lanthanum platinum gallium silicide (LaPt2GaSi) (No. 129) | r²SCAN | La 5d projected DOS at the Fermi level (states/eV per La atom) 0.64 | La 4f projected DOS at the Fermi level (states/eV per La atom) 0.063 | Pt 5d projected DOS at the Fermi level (states/eV per Pt atom) 0.38 | Ga 4s projected DOS at the Fermi level (states/eV per Ga atom) 0.040 | Ga 4p projected DOS at the Fermi level (states/eV per Ga atom) 0.51 | Si 3p projected DOS at the Fermi level (states/eV per Si atom) 0.23
yttrium platinum boride (Y2Pt6B) (No. 164) | r²SCAN | Y 4d projected DOS at the Fermi level (states/eV per Y atom) 0.14 | Pt 5d projected DOS at the Fermi level (states/eV per Pt atom) 0.099 | B 2p projected DOS at the Fermi level (states/eV per B atom) 0.14
Zr6CoZn intermetallic (No. 139) | r²SCAN | Zr 4d projected DOS at the Fermi level (states/eV per Zr atom) 0.83 | Co 3d projected DOS at the Fermi level (states/eV per Co atom) 0.28 | Zn 3d projected DOS at the Fermi level (states/eV per Zn atom) 0.017
YbAu3Ga7 intermetallic (No. 167) | r²SCAN | Yb 5d projected DOS at the Fermi level (states/eV per Yb atom) 0.48 | Yb 4f projected DOS at the Fermi level (states/eV per Yb atom) 1.53 | Au 5d projected DOS at the Fermi level (states/eV per Au atom) 0.074 | Ga 4s projected DOS at the Fermi level (states/eV per Ga atom) 0.063 | Ga 4p projected DOS at the Fermi level (states/eV per Ga atom) 0.31
Ba2Pd4AuIn3 intermetallic (No. 115) | r²SCAN | Ba 5d projected DOS at the Fermi level (states/eV per Ba atom) 0.48 | Pd 4d projected DOS at the Fermi level (states/eV per Pd atom) 0.19 | Au 5d projected DOS at the Fermi level (states/eV per Au atom) 0.079 | In 5s projected DOS at the Fermi level (states/eV per In atom) 0.074 | In 5p projected DOS at the Fermi level (states/eV per In atom) 0.70
La2Mg3Zn intermetallic (No. 166) | r²SCAN | La 5d projected DOS at the Fermi level (states/eV per La atom) 1.16 | La 4f projected DOS at the Fermi level (states/eV per La atom) 0.12 | Zn 3d projected DOS at the Fermi level (states/eV per Zn atom) 0.006
VAl10 (Fd-3m) | r²SCAN | V 3d projected DOS at the Fermi level (states/eV per V atom) 1.00 | Al 3p projected DOS at the Fermi level (states/eV per Al atom) 0.23
Ti3Ga2Al intermetallic (No. 15) | r²SCAN | Ti 3d projected DOS at the Fermi level (states/eV per Ti atom) 0.70 | Ga 4s projected DOS at the Fermi level (states/eV per Ga atom) 0.009 | Ga 4p projected DOS at the Fermi level (states/eV per Ga atom) 0.12 | Al 3p projected DOS at the Fermi level (states/eV per Al atom) 0.087
HfTi6Mn2 intermetallic (No. 12) | r²SCAN | Hf 5d projected DOS at the Fermi level (states/eV per Hf atom) 0.52 | Ti 3d projected DOS at the Fermi level (states/eV per Ti atom) 0.91 | Mn 3d projected DOS at the Fermi level (states/eV per Mn atom) 0.33
calcium aluminum silicide (Ca4Al3Si) (No. 25) | r²SCAN | Ca 3d projected DOS at the Fermi level (states/eV per Ca atom) 0.46 | Al 3p projected DOS at the Fermi level (states/eV per Al atom) 0.86 | Si 3p projected DOS at the Fermi level (states/eV per Si atom) 0.32
Ca3Bi4 intermetallic (No. 63) | r2SCAN+rVV10 | Ca 3d projected DOS at the Fermi level (states/eV per Ca atom) 0.21 | Bi 6s projected DOS at the Fermi level (states/eV per Bi atom) 0.021 | Bi 6p projected DOS at the Fermi level (states/eV per Bi atom) 0.45
tantalum niobium copper silicide (TaNb4Cu4Si4) (No. 87) | r²SCAN | Ta 5d projected DOS at the Fermi level (states/eV per Ta atom) 0.29 | Nb 4d projected DOS at the Fermi level (states/eV per Nb atom) 0.57 | Cu 3d projected DOS at the Fermi level (states/eV per Cu atom) 0.078 | Si 3p projected DOS at the Fermi level (states/eV per Si atom) 0.095